DFT results

bare Ir(111), band of the antisymmetric Ru-C stretch of CH bonded to two C and Ru (mixed with the skeletal bend at CH bonded to two C and Ru; the higher in wavenumber of 2 such; 3 modes per cell) at the reacting site after the step Ru(EtCp)2 → C14H17Ru* + H* (Ru(EtCp)2 dissociates at a C-H bond of an ethyl's CH3), 1.0 nm² cell | PBEsol (remark: the product may have lower forms) | d_avg of the bonds involved in the stretching mode 2.166 Å
HfO2 (amorphous, surface OH: 6.7 nm⁻²), band of the symmetric Hf-O stretch of OH bonded to two Hf (mixed with the Hf-O stretch of OH bonded to Hf; one mode per cell) at the reacting site before the step O-H* + MoO2Cl2 → O-MoO2Cl* + HCl, 1.2 nm² cell | r2SCAN+rVV10 (remark: one small patch, and a learned potential made the glass) | d_avg of the bonds involved in the stretching mode 2.113 Å | Cartesian interatomic force constant along the bond 8.0 eV/Å²
(101) surface of α-cristobalite SiO2 with 4.9 Q³ silanols/nm², band of the O-H stretch of OH bonded to Zr (the 2nd highest in wavenumber of 3 such; one mode per cell) at the reacting site before the step Zr-O-H* + HfCl4 → Zr-O-HfCl3* + HCl (earlier: ZrCl4 binds at O-H and loses Cl as HCl, then H2O replaces the grafted group's Cl with OH, releasing HCl (three times)), 1.6 nm² cell | rev-vdW-DF2 | d_avg of the bonds involved in the stretching mode 0.970 Å
β-Si3N4(0001) with 6.0 NH2 and 6.0 NH per nm², band of the C-C stretch of CH2 bonded to C and Si (mixed with the rock of CH3 bonded to C; C-C stretch of CH3 bonded to C; the lower in wavenumber of 2 such; one mode per cell) at the reacting site after the step N-H* + Si(nPr)Cl3 → N-Si(nPr)Cl2* + HCl, 1.5 nm² cell | r2SCAN+rVV10 (remark: the product may have lower forms) | d_avg of the bonds involved in the stretching mode 1.529 Å | Cartesian interatomic force constant along the bond 17.2 eV/Å² | portion of the band attributable to the stated motion 32 %